## PF3 adsorbed on (110)-oriented, Al/Rh-terminated RhAl after prior adsorption of 7.9 P atoms per nm², simulation cell of 1.01 nm² in the surface plane
rev-vdW-DF2 results
remark: the layer has a lower arrangement that the search missed; the search may have missed a lower arrangement of the layer
longest intra-adsorbate F-P bond length: 1.60 Å